Task: estimate the harmonic transition-state theory on rev-vdW-DF2 result for the reaction RuCp(CO)* → Ru(Cp)* + CO* on Ru(10-11) (remark: this method missed its lab check on barriers).
Answer: log10(k$_1$/s⁻¹), forward step, T = 200 °C 8.3, log10(k$_1$/s⁻¹), forward step, T = 300 °C 9.2, log10(k$_1$/s⁻¹), forward step, T = 400 °C 9.8 and log10 k$_b$ (s⁻¹ per site, unit coverages) at 300 °C 7.7